amorphous gallium-zinc oxide (1:5 Ga:Zn), O atom (bonded to 4 Zn; 3.07 Å from the defect) at interstitial H (charge +1; as a hydroxyl; nearest metals Zn at 2.4 Å, Zn at 2.4 Å, Zn at 2.5 Å, Zn at 2.6 Å and Zn at 2.8 Å); DFT (r2SCAN) (remark: not checked against measurements; a learned potential made the glass; includes a lasting rearrangement of the glass; without the cell's charged background, about 0.2 eV higher per unit of positive charge; with the core hole its sign may differ); initial-state O 1s core-level binding energy shift relative to the O average in the defect-free film: -0.80 eV; change in the atom's initial-state O 1s binding energy on introducing the defect: -0.56 eV
amorphous indium-gallium oxide (1:1 In:Ga), O atom (bonded to 1 In and 2 Ga; 3.07 Å from the defect) (the higher in shift of 2 such) at interstitial H (charge -1; as H on metal; nearest metals Ga at 1.5 Å, In at 2.3 Å, Ga at 3.2 Å, In at 3.3 Å and Ga at 3.3 Å); DFT (r2SCAN) (remark: not checked against measurements; a learned potential made the glass; usually not the lowest form at this charge; without the cell's charged background, about 0.2 eV higher per unit of positive charge; with the core hole its sign may differ); initial-state O 1s core-level binding energy shift relative to the O average in the defect-free film: 0.54 eV; change in the atom's initial-state O 1s binding energy on introducing the defect: 0.01 eV
amorphous gallium-zinc oxide (2:1 Ga:Zn), O atom (bonded to 2 Ga and 2 Zn; 3.06 Å from the defect) at interstitial H (charge -1; as H on metal; nearest metals Zn at 1.6 Å, Zn at 1.7 Å, Zn at 2.8 Å, Ga at 3.0 Å and Zn at 3.1 Å); DFT (r2SCAN) (remark: not checked against measurements; a learned potential made the glass; usually not the lowest form at this charge; without the cell's charged background, about 0.2 eV higher per unit of positive charge; with the core hole its sign may differ); initial-state O 1s core-level binding energy shift relative to the O average in the defect-free film: 0.39 eV; change in the atom's initial-state O 1s binding energy on introducing the defect: -0.05 eV
In-Ga-Zn oxide (amorphous, 3:1:1 metal atomic ratio), O atom (bonded to 4 In; 3.14 Å from the defect) at interstitial H (charge -1; as a hydroxyl; nearest metals In at 2.6 Å, Zn at 2.8 Å, In at 2.8 Å, In at 2.9 Å and In at 3.0 Å); DFT (r2SCAN) (remark: not checked against measurements; a learned potential made the glass; it may ionize in a larger cell; metals trap two of the electrons, and in HSE06 such forms are almost never as stable as charge +1; includes a lasting rearrangement of the glass; without the cell's charged background, about 0.2 eV higher per unit of positive charge; with the core hole its sign may differ); initial-state O 1s core-level binding energy shift relative to the O average in the defect-free film: -0.45 eV; change in the atom's initial-state O 1s binding energy on introducing the defect: -0.43 eV
amorphous indium-gallium oxide (2:1 In:Ga), O atom (bonded to 2 In and 1 Ga; 2.42 Å from the defect) at interstitial H (charge -1; as a hydroxyl; nearest metals In at 2.6 Å, In at 2.6 Å, In at 2.8 Å, In at 2.9 Å and In at 3.3 Å); DFT (r2SCAN) (remark: not checked against measurements; a learned potential made the glass; metals trap two of the electrons, and in HSE06 such forms are almost never as stable as charge +1; without the cell's charged background, about 0.2 eV higher per unit of positive charge; with the core hole its sign may differ); initial-state O 1s core-level binding energy shift relative to the O average in the defect-free film: -0.62 eV; change in the atom's initial-state O 1s binding energy on introducing the defect: 0.09 eV
amorphous indium-gallium oxide (1:2 In:Ga), O atom (neighbours Ga at 1.83 Å (which has 4 O), Ga at 1.93 Å (4 O), Ga at 1.94 Å (5 O)), pristine, quenched model 6; DFT (r2SCAN) (remark: not checked against measurements; a learned potential made the glass); initial-state O 1s core-level binding energy shift relative to the O average in the defect-free film: 0.61 eV
amorphous gallium-zinc oxide (5:1 Ga:Zn), O atom (bonded to 1 Ga and 2 Zn; 3.21 Å from the defect) at an O vacancy (charge 0; the missing O was bonded to 3 Ga; nearest metals Ga at 1.5 Å, Ga at 1.8 Å, Ga at 2.4 Å, Zn at 3.2 Å and Ga at 3.5 Å); DFT (r2SCAN) (remark: not checked against measurements; a learned potential made the glass; with the core hole its sign may differ); initial-state O 1s core-level binding energy shift relative to the O average in the defect-free film: -0.54 eV; change in the atom's initial-state O 1s binding energy on introducing the defect: -0.09 eV
In-Ga-Zn oxide (amorphous, 3:2:1 metal atomic ratio), O atom (bonded to 1 In and 2 Ga; to 2 In and 2 Ga without the defect; 2.54 Å from the defect) at an O vacancy (charge +2; the missing O was bonded to 1 In, 1 Ga and 2 Zn; nearest metals In at 2.2 Å, Zn at 2.3 Å, Ga at 2.5 Å, Zn at 2.6 Å and In at 3.6 Å); DFT (r2SCAN) (remark: not checked against measurements; a learned potential made the glass; includes a lasting rearrangement of the glass; without the cell's charged background, about 0.2 eV higher per unit of positive charge; with the core hole its sign may differ); initial-state O 1s core-level binding energy shift relative to the O average in the defect-free film: 0.88 eV; change in the atom's initial-state O 1s binding energy on introducing the defect: 0.64 eV
amorphous gallium-zinc oxide (1:1 Ga:Zn), O atom (bonded to 2 Ga and 1 Zn; 2.91 Å from the defect) at an O vacancy (charge +2; the missing O was bonded to 3 Ga; nearest metals Ga at 1.8 Å, Ga at 2.2 Å, Ga at 2.5 Å, Zn at 2.9 Å and Zn at 3.8 Å); DFT (r2SCAN) (remark: not checked against measurements; a learned potential made the glass; includes a lasting rearrangement of the glass; without the cell's charged background, about 0.2 eV higher per unit of positive charge; with the core hole its sign may differ); initial-state O 1s core-level binding energy shift relative to the O average in the defect-free film: 0.15 eV; change in the atom's initial-state O 1s binding energy on introducing the defect: 0.06 eV
amorphous indium-zinc oxide (1:2 In:Zn), O atom (bonded to 3 In and 1 Zn; to 2 In and 2 Zn without the defect; 3.05 Å from the defect) at an O vacancy holding one H (charge -1; as H on metal; the missing O was bonded to 4 Zn; nearest metals Zn at 1.6 Å, Zn at 1.6 Å, Zn at 1.8 Å, Zn at 2.1 Å and Zn at 3.3 Å); DFT (r2SCAN) (remark: not checked against measurements; a learned potential made the glass; it may ionize in a larger cell; metals trap two of the electrons, and in HSE06 such forms are almost never as stable as charge +1; without the cell's charged background, about 0.2 eV higher per unit of positive charge; with the core hole its sign may differ); initial-state O 1s core-level binding energy shift relative to the O average in the defect-free film: -0.16 eV; change in the atom's initial-state O 1s binding energy on introducing the defect: -0.20 eV
amorphous InGaZnO4 (a-InGaZnO4), O atom (bonded to 2 In and 2 Zn; 2.99 Å from the defect) at an O vacancy with one H 4.1 Å away (charge -1; as H on metal; the missing O was bonded to 2 Ga and 1 Zn; the metals nearest to the vacant site are In at 2.0 Å, In at 2.1 Å, In at 2.4 Å, Ga at 2.8 Å and Ga at 3.5 Å); DFT (r2SCAN) (remark: not checked against measurements; a learned potential made the glass; it may ionize in a larger cell; metals trap two of the electrons, and in HSE06 such forms are almost never as stable as charge +1; without the cell's charged background, about 0.2 eV higher per unit of positive charge; with the core hole its sign may differ); initial-state O 1s core-level binding energy shift relative to the O average in the defect-free film: 0.08 eV; change in the atom's initial-state O 1s binding energy on introducing the defect: -0.03 eV
amorphous In2O3 (a-In2O3), O atom (bonded to 3 In; 3.46 Å from the defect) at interstitial H (charge +1; as a hydroxyl; nearest metals In at 2.6 Å, In at 2.7 Å, In at 3.1 Å, In at 3.3 Å and In at 3.4 Å); DFT (r2SCAN) (remark: not checked against measurements; a learned potential made the glass; includes a lasting rearrangement of the glass; without the cell's charged background, about 0.2 eV higher per unit of positive charge; with the core hole its sign may differ); initial-state O 1s core-level binding energy shift relative to the O average in the defect-free film: -0.16 eV; change in the atom's initial-state O 1s binding energy on introducing the defect: -0.08 eV
In-Ga-Zn oxide (amorphous, 4:2:3 metal atomic ratio), O atom (bonded to 2 In and 1 Zn; 2.97 Å from the defect) at an O vacancy with one H 2.2 Å away (charge -1; as H on metal; the missing O was bonded to 1 In, 1 Ga and 2 Zn; the metals nearest to the vacant site are Zn at 1.4 Å, Ga at 1.5 Å, Zn at 2.0 Å, In at 2.4 Å and Zn at 3.4 Å); DFT (r2SCAN) (remark: not checked against measurements; a learned potential made the glass; it may ionize in a larger cell; metals trap two of the electrons, and in HSE06 such forms are almost never as stable as charge +1; without the cell's charged background, about 0.2 eV higher per unit of positive charge; with the core hole its sign may differ); initial-state O 1s core-level binding energy shift relative to the O average in the defect-free film: -0.10 eV; change in the atom's initial-state O 1s binding energy on introducing the defect: 0.22 eV
amorphous In-Ga-Zn oxide (In:Ga:Zn = 1:3:6), O atom (bonded to 2 Ga and 2 Zn; 2.96 Å from the defect) at interstitial H (charge +1; as a hydroxyl; nearest metals Zn at 2.3 Å, Zn at 2.4 Å, Zn at 2.5 Å, Ga at 2.8 Å and Zn at 2.8 Å); DFT (r2SCAN) (remark: not checked against measurements; a learned potential made the glass; without the cell's charged background, about 0.2 eV higher per unit of positive charge; with the core hole its sign may differ); initial-state O 1s core-level binding energy shift relative to the O average in the defect-free film: -0.04 eV; change in the atom's initial-state O 1s binding energy on introducing the defect: 0.01 eV
In-Ga-Zn oxide (amorphous, 2:3:1 metal atomic ratio), O atom (bonded to 2 In and 1 Ga; 3.42 Å from the defect) at interstitial H (charge -1; as H on metal; nearest metals Ga at 1.9 Å, In at 1.9 Å, Ga at 3.0 Å, Ga at 3.2 Å and Ga at 3.3 Å); DFT (r2SCAN) (remark: not checked against measurements; a learned potential made the glass; usually not the lowest form at this charge; without the cell's charged background, about 0.2 eV higher per unit of positive charge; with the core hole its sign may differ); initial-state O 1s core-level binding energy shift relative to the O average in the defect-free film: -0.17 eV; change in the atom's initial-state O 1s binding energy on introducing the defect: -0.03 eV
In-Ga-Zn oxide (amorphous, 1:3:2 metal atomic ratio), O atom (bonded to 1 In, 2 Ga and 1 Zn; to 1 In, 1 Ga and 1 Zn without the defect; 2.65 Å from the defect) at interstitial H (charge -1; as H on metal; nearest metals Zn at 1.7 Å, Zn at 1.7 Å, Ga at 2.6 Å, Ga at 3.0 Å and Zn at 3.6 Å); DFT (r2SCAN) (remark: not checked against measurements; a learned potential made the glass; usually not the lowest form at this charge; without the cell's charged background, about 0.2 eV higher per unit of positive charge; with the core hole its sign may differ); initial-state O 1s core-level binding energy shift relative to the O average in the defect-free film: 0.10 eV; change in the atom's initial-state O 1s binding energy on introducing the defect: 0.00 eV